Calculated properties

r2SCAN+rVV10 run on clean tungsten (110) surface, reaction [C5H14NSi]* + Hf(MeCp)2Me(OMe) → Me* + [C5H14NSi]Hf(MeCp)2(OMe)* (Hf(MeCp)2Me(OMe) = methoxo(methyl)bis(methylcyclopentadienyl)hafnium) at a full inhibitor layer of (dimethylamino)trimethylsilane (bound by SiMe3(NMe2) → SiC5H14N* + ½ H2; 2.0 per nm²), 1.48 nm² periodic slab model (remark: not checked against measurements; from a constrained structure, not a true saddle) finished: energy of the transition state with respect to the separated reactants = 1.50 eV, surface reaction barrier starting from the adsorbed state = 2.11 eV